At the RPBE//r²SCAN+rVV10 level, the reaction O-Hf(C5H5)(NMe2)2* + H2O → O-Hf(C5H5)(NMe2)(OH)* + HNMe2 (co-reactant's ligand exchange; following O-H* + HfCp(NMe2)3 → O-Hf(C5H5)(NMe2)2* + HNMe2; the grafted Hf is bonded to two O and one OH of the surface) on hydroxylated (001) surface of monoclinic HfO₂, bearing 7.6 bridging OH groups per square nanometre (1.06 nm² supercell) (remark: r2SCAN+rVV10 missed its lab check on barriers; a higher saddle may lie on the way; the barrier may be largely the molecule's release from another site; the path ends above the lowest product, and the step's own rise may be far lower) shows an overall activation energy, largest rise from any state to a later one, with desorption included of 0.93 eV.
At the harmonic transition-state theory on optB88-vdW//rev-vdW-DF2 level, BH₂OC(CH₃)(CHC(CH₃)(O))(ads) → BHOC(CH₃)(CHC(CH₃)(O))(ads) + H(ads) on Ru(101̄1) (remark: the same calculation in rev-vdW-DF2 missed its lab check on barriers; a lower, chelated state may have been missed; further bonds break past the saddle) shows a log10(k_f/s⁻¹) at 200 °C of 13.0, a log10(k_f/s⁻¹) at 300 °C of 13.0 and a log10(k_f/s⁻¹) at 400 °C of 13.0.
According to DD-r²SCAN, the Si_Y–N_O complex in bixbyite yttrium sesquioxide (ground-state configuration in each charge state) (remark: not checked against measurements) has an Ω_rel at q = 0 of -12.9 Å^3, a lower bound over defect orientations of the formation energy change per unit tensile biaxial strain in the (001) plane, defect charge 0 of 85 meV/%, a biaxial strain coefficient of the defect formation energy ((001) plane, tensile positive), highest value over all orientations, charge state 0 of 148 meV/%, a minimum ∂E_form/∂ε over orientations, uniaxial tension along [110] with lateral relaxation, charge state 0 of 12 meV/% and a dE_f/dε for uniaxial stress ∥ [110] (ε > 0 in tension, q = 0, max. over orientations) of 67 meV/%.
According to PBE0-D3(BJ)//ωB97X-D3(BJ), the gas-phase protolysis WO(CH3O)2F2 + CH3OH → WO(CH3O)3F + HF (remark: the same calculation in ωB97M-V missed its lab check on activation energies; the saddle lies below the separated products) has an enthalpy of the singlet transition state relative to the separated reactants at 298 K of -11.5 kJ/mol.
According to RPBE//rev-vdW-DF2, CN_ad → C_ad + N_ad on Al/Ru-terminated RuAl(110) (remark: not checked against measurements) has a reaction energy for separately adsorbed reactants and products of -0.47 eV.
According to PBEsol ΔSCF on HSE06 geometries, an O atom (bonded to 1 Al at 1.78 Å and 2 Ga at 1.85 to 2.26 Å; 2.3 Å from the defect's centre; 0.2 Å into the amorphous Al2O3 from the interface) at a Ga dangling bond (backed by two As and one O) (charge -1; 0.2 Å into the GaAs from the interface) in a stack of Al₂O₃ on GaAs(001) with Ga termination (remark: atoms' shifts narrowly missed their lab check; one small model of the interface; includes a wider rearrangement of the stack) has a change in the same atom's O 1s binding energy on introducing the defect of -0.83 eV, an O 1s core-level shift in the initial-state approximation, with respect to the same atom in the absence of the defect of -0.71 eV and a final-state (screening) contribution to the O 1s binding energy shift relative to the same atom in the defect-free structure of -0.12 eV.
At the PBEsol level, interstitial chlorine in an amorphous HfO₂–amorphous SiO₂ dielectric stack between TiN(001) electrodes, O-rich by 1.7 atoms per nm² (2.3 Å from the electrode's outer plane at interface 1 (with the amorphous HfO2), 8.6×10¹³ per cm²) (remark: one site in one model; the defect moves or rebonds away from this site) shows a Bader charge transfer from defect to electrode, in electrons gained by the electrode of -0.45 and a charge state of the Cl atom by Bader charge partitioning of -0.69 e.
At the rev-vdW-DF2 on r²SCAN+rVV10 geometries level, the reaction Ta-N + HCl → Ta-Cl + H-N of one molecule with one Ta-N bond in Ta₃N₅ in non-crystalline form (mean value for 3 representative bonds) (remark: the same calculation in r2SCAN+rVV10 missed its lab check on reaction energies; a learned potential made the glass; the search is unsure in glasses with a metal; many such bonds gave no path; at some sites the attacked bond doesn't fully break) shows a reaction energy relative to the gas-phase molecule and the pristine glass (negative = exothermic) of 1.68 eV.
At the HSE06 level, a Zr atom (bonded to 1 H at 2.01 Å and 7 O at 2.08 to 2.48 Å; bonded to the added H; 4.9 Å into the amorphous ZrO2 from the interface) at interstitial H (charge -1; 5.2 Å into the amorphous ZrO2 from the interface) in a stack of non-crystalline ZrO₂ layer over a non-crystalline Al₂O₃ underlayer (remark: one small model of the interface; includes a wider rearrangement of the stack) shows a net charge on Zr from ground-state IAO population analysis of 1.45 e.
At the HSE06 (partly with r²SCAN force constants) + T-matrix and Boltzmann transport level, Pd on C's site in 4H-SiC [P63mc] (4H polytype, hexagonal (h) C site, neutral, 1e20 defects/cm³, 300 K, relaxation-time approximation) (remark: the same calculation in r2SCAN missed its lab check; from a small supercell, whose images affect the defect strongly) shows a frequency below which phonons carry 50% of the heat of 2.4 THz and a phonon mean free path at 50% cumulative thermal conductivity of 750 nm.
At the r²SCAN+rVV10 level, the band of the bend of OH bonded to Si (mixed with the Si-O stretch of OH bonded to Si; the lower in wavenumber of 2 such; 2 modes per cell) at the reacting site after the step O-H* + (O)2Hf(C5H5)(NMe2)* → (O)3Hf(C5H5)* + HNMe2 (earlier: HfCp(NMe2)3 binds at O-H and loses NMe2 as HNMe2, then the grafted group loses NMe2 as HNMe2 to another O-H) on amorphous SiO₂ surface carrying 4.1 × 10¹⁴ OH/cm² (1.5 nm² surface cell) (remark: such values missed their lab check in r2SCAN+rVV10; one small patch, and a learned potential made the glass; the product may have lower forms) shows a mean harmonic wavenumber weighted by IR intensity of 880 cm^-1.
At the HSE06 (relaxed in HSE06) + transition-state theory with r²SCAN prefactors level, interstitial H in amorphous In-Nb-O with an In/Nb atomic ratio of 5/1 (mean across sites) (remark: a learned potential made the glass; not checked against measurements) shows a log10 of the intersite proton jump rate in Hz at 100 °C, lowest-barrier hop between O sites, charge state +1 of 5.3, a log10 of the intersite proton jump rate in Hz at 250 °C, lowest-barrier hop between O sites, charge state +1 of 7.4 and a log10 of the intersite proton jump rate in Hz at 400 °C, lowest-barrier hop between O sites, charge state +1 of 8.6.